When CdZnSSe (Cm) is calculated with PBEsol, the formation energy from the elements is -0.66 eV per atom.
We ran PBEsol on barium phosphide (BaP$_{4}$) (P2$_{1}$/c) and found that its formation energy from the elements is -0.44 eV per atom.
We ran MACE-MPA-0 (machine-learned potential) on Ba2Cu2HfSe4S (Cm) and found that its formation energy from the elements is -1.32 eV per atom.
When AgRb$_{5}$C$_{2}$O$_{6}$F$_{2}$ (Pm) is calculated with r2SCAN, the formation energy from the elements is -1.90 eV per atom.
We ran LDA on AlCsC$_{2}$S$_{6}$ (R-3) (remark: doubtful: it includes the strain energy of another functional's geometry) and found that its formation energy from the elements is -0.35 eV per atom.
When the V-Ru-Co compound VRuCo$_{2}$ (P4/mmm) is calculated with PBEsol, the formation energy from the elements is -0.17 eV per atom.
We ran r2SCAN on Pt$_{4}$SSe$_{7}$ (P3m1) (remark: doubtful: it includes the strain energy of another functional's geometry) and found that its formation energy from the elements is -0.44 eV per atom.
We ran r2SCAN on C2CdN2S2 (P21/c) (remark: doubtful: it includes the strain energy of another functional's geometry) and found that its formation energy from the elements is 0.07 eV per atom. Experiment gives C2CdN2S2 (phase not stated) a formation enthalpy of 0.077 eV/atom (298 K).
We ran PET-OMat-S (machine-learned potential) on rubidium potassium iodide (Rb$_{3}$KI$_{4}$) (Cmmm) and found that its formation energy from the elements is -1.61 eV per atom.
When B$_{2}$Ga$_{2}$Al$_{3}$P$_{7}$ (R3m) is calculated with PET-OMat-S (machine-learned potential), the formation energy from the elements is -0.29 eV per atom.
We ran PBEsol on YHgO6I (P312) and found that its formation energy from the elements is -1.27 eV per atom.
When the Cu-Al compound Cu$_{2}$Al (P4/nmm) is calculated with HSE06, the formation energy from the elements is -0.04 eV per atom. When Cu2Al (γ) is measured, the formation enthalpy is -68.9 kJ/mol, or -0.238 eV/atom.
When the La-Ir-Zn compound LaIr$_{2}$Zn$_{2}$ (I4/mmm) is calculated with vdW-DF3-opt2, the formation energy from the elements is -0.39 eV per atom.
When scandium indium zinc selenide (ScInZnSe$_{3}$) (Cmcm) is calculated with OFR2, the formation energy from the elements is -1.06 eV per atom.
We ran PBEsol on CsInF2Cl2 (P4/mmm) and found that its formation energy from the elements is -2.09 eV per atom.
We ran OFR2 on strontium lanthanum hafnium oxide (Sr$_{2}$LaHfO$_{6}$) (C2/m) and found that its formation energy from the elements is -3.09 eV per atom.
When tantalum molybdenum tungsten sulfide (Ta$_{2}$MoWS$_{8}$) (P1) is calculated with r2SCAN+D3(BJ), the formation energy from the elements is -1.15 eV per atom.
We ran HSE06 on calcium iridium zinc silicide (Ca$_{2}$Ir$_{2}$ZnSi) (P4mm) (remark: doubtful: it includes the strain energy of another functional's geometry) and found that its formation energy from the elements is -0.67 eV per atom.
We ran HSE06 on NaCaAsO4 (I-4) and found that its formation energy from the elements is -2.11 eV per atom.
We ran PBEsol on SrTiCl6 (R-3m) and found that its formation energy from the elements is -1.92 eV per atom.
When tin zinc selenide (Sn$_{3}$ZnSe$_{4}$) (Amm2) is calculated with optB86b-vdW (remark: doubtful: it includes the strain energy of another functional's geometry), the formation energy from the elements is -0.43 eV per atom.
When Pd3PtGe4 (Pm) is calculated with LDA (remark: doubtful: it includes the strain energy of another functional's geometry), the formation energy from the elements is -0.47 eV per atom.
When Mo2Al (I4/mmm) is calculated with HSE06 (remark: doubtful: it includes the strain energy of another functional's geometry), the formation energy from the elements is -0.17 eV per atom.
When Y$_{3}$Cu$_{3}$SeS$_{5}$ (P31m) is calculated with PET-OMat-S (machine-learned potential), the formation energy from the elements is -1.12 eV per atom.
We ran rev-vdW-DF2 on iron cobalt nitride (Fe$_{7}$CoN$_{2}$) (I4/mmm) (remark: doubtful: it includes the strain energy of another functional's geometry) and found that its formation energy from the elements is -0.07 eV per atom.
When magnesium cadmium sulfide (MgCd$_{2}$S$_{3}$) (P3m1) is calculated with LDA (remark: doubtful: it includes the strain energy of another functional's geometry), the formation energy from the elements is -0.92 eV per atom.
When HfSiO4 (F-43m) is calculated with SevenNet-l3i5 (machine-learned potential), the formation energy from the elements is -3.07 eV per atom. When HfSiO4 (hafnon (zircon structure), I41/amd) is measured, the formation enthalpy is -2050.6 kJ/mol (298 K, drop solution calorimetry).
When Sr2Ge (Fm-3m) is calculated with r2SCAN, the formation energy from the elements is -0.65 eV per atom.
When Zr$_{2}$Si$_{3}$C$_{5}$ (I-4m2) is calculated with PBEsol, the formation energy from the elements is -0.07 eV per atom.
We ran r2SCAN on In$_{4}$S$_{5}$Te (C2/m) and found that its formation energy from the elements is -0.55 eV per atom.
When BaCu2O2 (I41/amd) is calculated with PBEsol, the formation energy from the elements is -1.37 eV per atom.
When Ca$_{5}$Sr$_{3}$N$_{4}$Se (Cm) is calculated with PET-OMat-S (machine-learned potential), the formation energy from the elements is -0.87 eV per atom.